* trirutile zinc tantalate: DFT-r2SCAN formation energy per atom -2.81 eV atom⁻¹
* BaSrNi2Rh4In8 in P2/m: DFT-r2SCAN formation energy per atom -0.40 eV atom⁻¹